Computed values

We ran r²SCAN on Fe5CoGa2 (R3m) and found that its weight gain in the first step of sulfur uptake is 2.7 %.

We ran r²SCAN on Ni₇Si (Fm3̄m) and found that its weight gain in the first step of sulfur uptake is 19.5 %.